DFT results

- IrPt₂Ni (space group No. 47): MN15-L net magnetic moment 0.0 μB/atom
- SrCaNCl (space group R3m): BLYP+D3(BJ) (remark: doubtful) hole mass (harmonic mean over directions) 2.494 m_e